First-principles data

Task: estimate the r2SCAN result for W2Nb4SiGe3 (space group #38).
Answer: density 10.26 g/cm³, mean distance to the nearest neighbour 2.565 Å, lattice constant a 3.571 Å, lattice constant b 9.437 Å, lattice constant c 9.463 Å and mean distance from Si to its 9 nearest neighbours 2.601 Å

Q: What does r2SCANh give for a neutral vacancy on the indium sublattice (next to 4 Se) in In5CuS4Se4 (space group #111) (periodic cell with 28 atoms)?
A: The computed gap between filled and empty levels is 0.316 eV, the net spin moment of the cell is 3 μB and the largest spin moment on one atom is 0.499 μB.

Task: estimate the MS1 result for a neutral native molybdenum interstitial in MoHf5Si4 (space group #83) (periodic cell with 30 atoms).
Answer: density of states within about 0.4 eV of the Fermi level 0.448 states/eV per atom

Task: estimate the r2SCAN result for neutral antisite lanthanum on the calcium sublattice in ZnLa2Ca (space group #123) (periodic cell with 32 atoms).
Answer: density of states within about 0.4 eV of the Fermi level 1.150 states/eV per atom

Task: estimate the LDA result for the Zn2MgO3 (110) surface (space group #20) (8.6 Å slab) (remark: doubtful: it includes the strain energy of another functional's geometry).
Answer: surface energy 2.09 J/m²

Task: estimate the MACE-MPA-0 (machine-learned potential) result for Ni4Ti3Ge4 (space group #71).
Answer: bulk modulus 156 GPa

Task: estimate the AM05 result for Cu2GeTe3 (space group #36).
Answer: density of states within about 0.4 eV of the Fermi level 0.297 states/eV per atom

Task: estimate the HSE06 result for the TlFrCl3 (110) surface (space group #225) (11.7 Å slab).
Answer: computed smallest direct gap 1.976 eV

Task: estimate the r2SCAN+SOC result for the Mo3W (110) surface (space group #225) (6.7 Å slab) (remark: doubtful: it includes the strain energy of another functional's geometry).
Answer: surface energy 3.26 J/m²

Q: What does r2SCAN give for a neutral vacancy on the oxygen sublattice in InBaTeO6 (space group #149) (27-site supercell, all Δμ = 0 relative to the elemental phases)?
A: The formation energy is -0.99 eV.

Task: estimate the mTASK result for the MoW2 (010) surface (space group #63) (13.3 Å slab).
Answer: work function 4.15 eV

Q: What does HSEsol give for the AgIrMoW (001) surface (space group #51) (9.8 Å slab) (remark: doubtful: it includes the strain energy of another functional's geometry)?
A: The surface energy is 3.29 J/m².

Task: estimate the HSE06 result for the RhIr (001) surface (space group #59) (10.8 Å slab).
Answer: density of states within about 0.2 eV of the Fermi level 0.970 states/eV per atom

Q: What does SevenNet-l3i5 (machine-learned potential) give for a chlorine atom occupying an oxygen lattice site (site 8 of 9) in Al2O3 (space group #6) (1/18 substitution)?
A: The substitution energy is 4.52 eV.

Task: estimate the LDA result for the WNb (001) surface (space group #129) (19.4 Å slab).
Answer: work function 4.13 eV

Task: estimate the MS1 result for the (100) surface of LaNi2Si2 (space group P4/nmm) (8.1 Å film).
Answer: work function 3.72 eV

Task: estimate the PBEsol result for Sn2Ni2ScLa (space group #164).
Answer: density of states within about 0.2 eV of the Fermi level 0.497 states/eV per atom

Q: What does PBEsol give for Pt6Cr2B (space group #225) (remark: doubtful)?
A: The density of states within about 0.2 eV of the Fermi level is 0.784 states/eV per atom.

Q: What does r2SCAN give for a neutral Ti vacancy (next to 4 Rh and 10 Ti) in Ti2Rh (space group Cmcm) (36-atom cell, Ti-rich)?
A: The formation energy is 2.21 eV.

Q: What does r2SCAN give for a neutral nitrogen interstitial defect in Cu7Rh (space group #225) (32-atom host supercell, Rh-rich regime)?
A: The formation energy is 1.55 eV.

Task: estimate the r2SCAN result for a (110) film of Rh4Pt5 (about 12 Å thick ({100} on the underlying cubic axes), with Ir for the outermost Pt).
Answer: density of states within about 0.2 eV of the Fermi level 1.504 states/eV per atom

Task: estimate the r2SCAN result for an iron atom occupying a cobalt lattice site (site 8 of 8) in Co8Rh5Ir3 (space group #156) (Fe doping level: 4.17%).
Answer: density of states within about 0.4 eV of the Fermi level 0.957 states/eV per atom, spin polarisation near the Fermi level -29.15 %, net spin moment of the cell 52.38 μB and largest spin moment on one atom 3.057 μB

Q: What does HSE06 give for the Mg5SrP4 (11-20) surface (space group #164) (6.3 Å slab)?
A: The electron affinity is 3.20 eV.

Q: What does rev-vdW-DF2 give for Sr2PdAuIn4 (space group Amm2)?
A: The density of states within about 0.2 eV of the Fermi level is 0.416 states/eV per atom.